Within SevenNet-l3i5 (machine-learned potential), CdHgZnS3 (space group #44) is found to have a wavenumber of the lowest-lying optical phonon at the Brillouin zone centre (negative if imaginary) of 32.83 cm⁻¹. Within DFT-LDA, CdZnSSe (space group #156) (-0.75% (0001) biaxial strain) is found to have a wavenumber of the lowest-lying optical phonon at the Brillouin zone centre (negative if imaginary) of 44.60 cm⁻¹. Cr2SeTe (space group P-3m1) was studied in PET-OMat-S (machine-learned potential), where its wavenumber of the lowest-lying optical phonon at the Brillouin zone centre (negative if imaginary) equals 52.43 cm⁻¹. TiCrCN (space group #123) was studied in DFT (PBE) (remark: not the ground state), where its wavenumber of the lowest-lying optical phonon at the Brillouin zone centre (negative if imaginary) equals 172.5 cm⁻¹.